DFT results

cubic ordered Mg0.75Cd0.25Te [P-43m], Zr atom occupying a Mg lattice site (Zr_Mg), an ordered alloy by DD-RSH-CAM => closest zirconium–tellurium distance, charge state +2 2.76 Å, off-center distance of the Zr dopant, charge state +2 0.01 Å, closest zirconium–tellurium distance, charge state +1 2.81 Å, off-center distance of the Zr dopant, charge state +1 0.01 Å, closest zirconium–tellurium distance, charge state 0 2.87 Å, off-center distance of the Zr dopant, charge state 0 0.00 Å